Simulation summary

crystal  space group  case  functional  remark  strain energy [meV/atom]
PbSn4Se5  I4/mmm  +2.4% biaxial strain in the (001) plane, other dimensions held  DFT-r2SCAN  doubtful  12.72